Simulation summary

According to r²SCAN+rVV10, a surface O atom (bonded to 2 Al, and to Al of the adsorbate; level with the adsorbate-free surface's top heavy atom; one of 3 alike) beside the adsorbed product of the step O-H* + (O)2AlCl* → (O)3Al* + HCl (earlier: AlCl3 monomer binds at O-H and loses Cl as HCl, then the grafted group loses Cl as HCl to another O-H) on hydroxylated α-Al$_{2}$O$_{3}$(0001) surface with 15.3 bridging OH groups per nm² (at a coverage of 0.73/nm²) (remark: the product may have lower forms) has a shortest bond length O-Al of 1.79 Å, a longest bond length O-Al of 1.88 Å and a bond length O-Al (to the adsorbate) of 1.73 Å.